DFT results

| compound | symmetry | case | theory | remark | density of states within about 0.4 eV of the Fermi level [states/eV per atom] |
|---|---|---|---|---|---|
| HfZrTiSe6 | P3m1, trigonal | V_Se^× defect (site 6 of 6), cell size N_atoms = 36 | PBE+D3(BJ) | doubtful: the average over energy may be far from the value at the Fermi level itself, and can even change the other way | 0.326 |
| PdNi3Si4 | Pm, monoclinic | - | DFT (r2SCAN) | - | 0.273 |
| Ta3NbS7Se | P3m1 | I substituting for Se, 1 in 4 | optB88-vdW | doubtful | 0.608 |
| SiSn | Cm, monoclinic | V_Sn^× defect (site 2 of 5), cell size N_atoms = 30 | LAK | - | 0.214 |